Simulation summary

compound  space group  method  result
TaV14Mo  Cmmm  DFT-r2SCAN  Ta 5d partial density of states at the Fermi level per eV per Ta atom 0.79; V 3d partial density of states at the Fermi level per eV per V atom 1.16; Mo 4d partial density of states at the Fermi level per eV per Mo atom 0.52
Mn₂ZnNa₂O₆  No. 12  r²SCAN+U shifted to the HSE06 gap  E_onset (direct absorption, α = 1/μm) 3.49 eV; calculated onset energy in excess of the band gap Eg 0.09 eV; E_onset (direct absorption, α = 10/μm) 4.17 eV; α at 589 nm (direct transitions only) 0.00 per μm; photovoltaic efficiency limit of a 0.5 μm film from direct optical transitions 1.3 %
Ba₂CuAs₂O₈  No. 2  r²SCAN+U  mean Bader charge on barium atoms 1.67 e; mean Bader charge on copper atoms 1.20 e; mean Bader charge on arsenic atoms 2.78 e; mean Bader charge on oxygen atoms -1.26 e
Ni₂CrSi₃  No. 26  DFT-r2SCAN  400–700 nm absorption cross section per volume of a sphere in water in the small-particle limit 10 μm²/μm³; 700–1350 nm absorption cross section per volume of a sphere in water in the small-particle limit 4.2 μm²/μm³